Relaxed structures from a DFT study of the reaction SiH4* → SiH3* + H* on Si-terminated C54-TiSi2(111) precovered with 3.9 (Cp) per nm²

They can include metastable forms and reference structures, such as a clean host or a free molecule. Learned potentials proposed many of the starting structures, and made any amorphous part.

A slab (C35H35Si64Ti32), relaxed in rev-vdW-DF2 with the first 40 atoms held:
166
Lattice="13.9682 0 0 -5.9337 13.0041 0 0 0 25" pbc="T T F"
Si 10.981 0.555 6
Si 1.509 2.181 6
Si 6.006 3.806 6
Si 10.502 5.432 6
Si 1.03 7.057 6
Si 5.526 8.683 6
Si -3.946 10.308 6
Si 0.551 11.934 6
Si 8.08 1.548 6.934
Si -1.392 3.174 6.934
Si 3.104 4.799 6.934
Si 7.601 6.425 6.934
Si -1.871 8.05 6.934
Si 2.625 9.676 6.934
Si 7.122 11.301 6.934
Si -2.35 12.927 6.934
Ti 13.449 0.798 7.256
Ti 3.977 2.423 7.256
Ti 8.473 4.049 7.256
Ti -0.999 5.674 7.256
Ti 3.498 7.3 7.256
Ti 7.994 8.925 7.256
Ti -1.478 10.551 7.256
Ti 3.019 12.176 7.256
Ti 6.051 0.165 8.19
Ti 10.548 1.791 8.19
Ti 1.076 3.416 8.19
Ti 5.572 5.042 8.19
Ti 10.068 6.667 8.19
Ti 0.597 8.293 8.19
Ti 5.093 9.918 8.19
Ti -4.379 11.544 8.19
Si 1.948 1.04 8.512
Si 6.445 2.666 8.512
Si 10.941 4.291 8.512
Si 1.469 5.917 8.512
Si 5.965 7.542 8.512
Si -3.506 9.168 8.512
Si 0.99 10.793 8.512
Si 5.486 12.419 8.512
Si 12.985 2.091 9.443
Si 7.992 5.346 9.442
Si -1.459 6.967 9.441
Si 8.496 0.467 9.455
Si 3.513 3.715 9.451
Si 3.033 8.582 9.457
Si 7.54 10.224 9.46
Si -1.916 11.829 9.455
Si 4.346 1.279 9.706
Si -0.635 4.537 9.709
Si 3.865 6.181 9.745
Si -1.101 9.42 9.719
Si 3.396 11.035 9.726
Si 8.839 2.93 9.76
Si 8.362 7.808 9.756
Si 7.88 12.704 9.762
Si 10.448 5.559 10.543
Si 0.952 7.187 10.542
Si -3.991 10.423 10.518
Si 10.93 0.666 10.598
Si 1.435 2.294 10.552
Si 5.953 3.909 10.562
Si 5.497 8.802 10.589
Si 0.483 12.043 10.575
Ti 11.306 3.153 11.121
Ti -3.124 8.031 11.134
Ti 5.864 11.28 11.149
Ti 6.84 1.517 11.173
Ti 1.838 4.777 11.152
Ti 6.353 6.391 11.183
Ti 1.38 9.654 11.19
Ti -3.591 12.918 11.175
Ti 3.864 2.467 11.849
Ti -1.075 5.753 11.887
Ti -1.492 10.641 11.881
Ti 2.909 12.211 11.885
Ti 8.406 4.078 12.045
Ti 3.418 7.32 12.018
Ti 7.926 9.003 12.002
Ti 13.32 0.874 12.074
Si 4.821 0.122 12.233
Si 9.339 1.681 12.231
Si -0.179 3.376 12.17
Si 4.322 4.945 12.182
Si 8.819 6.638 12.211
Si -0.667 8.272 12.219
Si 3.908 9.844 12.225
Si 8.287 11.543 12.176
Si -3.778 10.23 12.845
Si 10.627 5.148 12.911
Si 1.652 1.946 13.03
Si 6.022 3.399 12.989
Si 1.07 6.736 12.962
Si 5.666 8.233 13.046
Si 0.672 11.672 13.135
Si 11.017 0.169 13.182
H -0.948 5.614 13.909
C -2.01 5.53 14.329
H 7.207 10.213 14.44
H 8.076 5.007 14.481
H 13.05 1.639 14.716
C 7.754 4.001 14.741
H 2.905 8.339 14.667
C 7.273 9.158 14.689
C -0.003 1.065 14.832
H 4.614 6.249 14.801
C 2.661 7.281 14.756
H -2.366 7.717 14.803
H 12.084 3.344 14.939
C 3.538 6.199 14.907
H 9.452 8.79 14.873
H 4.552 10.518 14.904
H 3.441 12.919 14.875
C 1.336 1.632 15.028
C 6.353 3.625 14.988
C 1.3 6.773 14.992
C 8.429 8.437 14.989
H -1.877 11.354 15.005
H 7.256 12.025 15.037
C 8.109 12.697 15.043
C 8.554 2.93 15.134
H 9.637 2.911 15.064
C 6.107 8.321 15.057
C 0.38 11.623 15.117
C 4.514 12.762 15.086
C 11.868 4.364 15.246
C -2.358 6.692 15.171
H 5.596 4.361 15.264
C 2.789 5.046 15.285
H 0.486 7.409 15.349
H 0.427 12.711 15.284
H 1.468 2.634 15.446
H 3.209 4.052 15.44
C 1.452 5.389 15.373
C -0.928 10.988 15.393
C -4.523 12.367 15.435
C 2.165 0.519 15.454
H 5.212 8.759 15.509
C 4.82 11.381 15.508
C 6.402 2.327 15.618
H 0.62 4.736 15.635
C 8.054 7.202 15.602
H 3.223 0.593 15.703
C 7.719 1.911 15.683
C 6.682 7.134 15.664
H -4.17 11.366 15.681
C 1.352 10.813 15.877
H 2.418 11.022 15.946
H 5.528 1.775 15.964
H 8.755 6.457 15.97
H 8.069 0.971 16.106
H 6.114 6.337 16.137
C 10.951 0.592 16.206
C -0.725 9.889 16.182
H 10.872 1.675 16.263
C -2.643 6.246 16.434
C 11.473 4.809 16.478
H -1.493 9.201 16.536
C 0.686 9.786 16.487
C 5.455 11.405 16.717
H 1.139 9.016 17.112
C 5.571 12.782 17.151
H -2.95 6.867 17.276
H 5.83 10.541 17.267
H 11.288 4.186 17.353
H 11.98 0.103 18.077
